{"formula": "amorphous 1:4:1 indium-gallium-zinc oxide", "case": "O atom (bonded to 3 Ga; 3.08 Å from the defect) at interstitial H (charge -1; as H on metal; nearest metals Zn at 1.6 Å, Ga at 1.8 Å, Ga at 2.4 Å, Ga at 2.8 Å and Ga at 2.9 Å)", "xc": "LAK on r2SCAN geometries", "remark": "such values missed their lab check; a learned potential made the glass; usually not the lowest form at this charge; includes a lasting rearrangement of the glass", "¹⁷O NMR quadrupolar coupling parameter C_Q [MHz]": 6.16}
{"formula": "m-HfO2", "case": "Cu-Si pair (Cu_i–Si_Hf), charge 0, C1 symmetry, local vibrational mode: the 2nd highest of 2, mainly a stretch of O-Si", "xc": "RPBE at r2SCAN's lattice", "remark": "its lab check passed, but had no case like this", "vibrational frequency in the harmonic approximation [1/cm]": 888}
{"formula": "transfer of the cyclo-CH2CHCHCHCHCH ligand from the Ir adatom of Ir(cyclo-CH2CHCHCHCHCH)* to the Ir(100) surface", "xc": "RPBE//rev-vdW-DF2", "remark": "this method puts whole depositions too far uphill", "ΔE_r (each adsorbed species calculated separately) [eV]": 0.01}
{"formula": "Nb monomer on Pd(100)", "xc": "DFT-PBEsol", "remark": "the same calculation in r2SCAN+rVV10 missed its lab check on metal adatoms; the adatom is metastable, as it's lower once it enters or rearranges the surface", "atomic adsorption energy with respect to the isolated atom (negative means binding) [eV]": -8.129}
{"formula": "zinc-blende InP", "case": "O-N pair (OP–NP), charge -1, C1 but nearly Cs symmetry, local vibrational mode: the 3rd highest of 5", "xc": "HSE06 at r2SCAN's lattice", "harmonic frequency calculated in the 64-atom host supercell with one k-point [1/cm]": 439}
{"formula": "solution equilibrium [Ca(H2O)9]^2+ + C10H12N2O8^4- <=> [Ca(C10H12N2O8)(H2O)2]^2- + 7 H2O (water as solvent)", "case": "ligand, in any protonation state: ethylenediaminetetraacetate", "xc": "ωB97M-V/SMD//B3LYP-D4 with no outer waters", "remark": "this method missed its lab check; the method's mean absolute error on like measurements is 9.3 log units", "base-10 logarithm of the binding constant K at 25 °C": 36.3, "standard Gibbs free energy of reaction at 25 °C [kJ/mol]": -207.2}
{"formula": "aqueous-phase H3O⁺-promoted hydrolysis of the Si–O linkage in Si(OH)3-OH", "case": "no further explicit solvent waters, etchant at 1 M, associative pathway", "xc": "ωB97M-V/SMD//B3LYP-D4", "remark": "this method missed its lab check; with so few waters the barrier may be far off", "gas-phase ΔE_el part of the activation Gibbs energy at 25 °C [kJ/mol]": 8.5, "implicit solvation contribution to the free energy barrier at 25 °C [kJ/mol]": 40.6, "ΔZPVE term in ΔG‡ (25 °C) [kJ/mol]": -3.2, "thermal enthalpy term ΔH‡_therm of the Gibbs energy of activation at 25 °C [kJ/mol]": 0.8, "−TΔS‡ at 25 °C [kJ/mol]": -0.6}
{"formula": "reaction of SiF4 with HBr to form SiBrF3 and HF in the gas phase", "xc": "r2SCAN-D4//ωB97X-D3(BJ)", "remark": "the same calculation in ωB97M-V missed its lab check on activation energies", "enthalpy of activation at 298 K (singlet pathway, from separated reactants) [kJ/mol]": 144.9}